Computed values

formula; symmetry; theory; lattice mismatch strain with hexagonal BN(0001) for the best simple match that retains symmetry [%]
LaCo8Br; P-3, no. 147; r2SCAN; 2.2